1. orthorhombic Al₈Cu₃Pt (C222), ε_biax = -3% in the (100) plane, all other strains zero: PET-OMAD-S (machine-learned potential) energy relative to the unstrained structure 22.73 meV per atom, mean in-plane normal stress in the tension-positive convention -8.774 GPa
2. orthorhombic CdCl₂ (Pnnm): GGA-PBEsol low-frequency dielectric constant 11.7